Computed values

- InAl5As6 in R3, V_As^0 (site 4 of 4), 24-atom cell: HSE06 (remark: doubtful) calculated widest gap near the Fermi level 0.607 eV, net spin moment of the cell 1 μB
- Cs2MoF6 in P-3m1, Rb_Cs, 1 in 6: r2SCAN net spin moment of the cell 6 μB, largest spin moment on one atom 1.253 μB
- In4AlAs2Sb3 in Imm2, (100) surface, 6.6 Å film: LDA (remark: doubtful: it includes the strain energy of another functional's geometry) surface energy 0.6 J/m²
- Sn12GeSiO16 in P3m1, neutral O vacancy (site 6 of 8), 30-atom cell, from the pure elements: HSE06 (remark: doubtful: it includes the strain energy of another functional's geometry) formation energy 3.6 eV
- ScPd7Ge2 in I4/mmm, (100) surface plane, 8.0 Å film: PBEsol density of states within about 0.2 eV of the Fermi level 0.397 states/eV per atom
- La6BiSbO6 in Cm: r2SCAN volume 22 Å³ per atom
- Mg2HfO4 in C2/m: HSE06+BSE refractive index at 589 nm with excitons 1.911
- SrCa2YPt in P4/mmm: HSE06 density of states within about 0.4 eV of the Fermi level 0.664 states/eV per atom
- BiSb3SeTe5, V_Te^0 (site 2 of 5) in a sheet, 20-atom cell, from the pure elements: PET-OMAD-S+D3(BJ) (machine-learned potential) formation energy 1.7 eV
- FeCoNi2 in P-3m1, (11-20) surface plane, 3.7 Å film: HSE06 largest spin moment on one atom 3.392 μB
- K4Li3AgSe4 in I-42m: LDA energy of mixing from KAgSe and KLiSe in the P4/nmm structure -5.779 meV/atom
- Rb2InBiBr6 in R3, Sr_Rb (site 1 of 2), 1 in 6: r2SCAN substitution energy -0.3 eV